Simulation summary

| formula | space group | system | theory | result |
|---|---|---|---|---|
| Zr$_3$N$_2$O$_3$ | Cmcm | -1% uniaxial strain parallel to [001] | PET-OMAD-S (machine-learned potential) | energy relative to the unstrained cell 1.060 meV/atom; uniaxial stress, positive in tension -2.463 GPa |
| MnFe$_2$Co$_2$Ni$_7$ | Pmmm | -3% equibiaxial strain in (001), other strain components zero | PET-OMat-S (machine-learned potential) | energy relative to the unstrained cell 22.40 meV/atom; mean in-plane stress, positive in tension -11.08 GPa |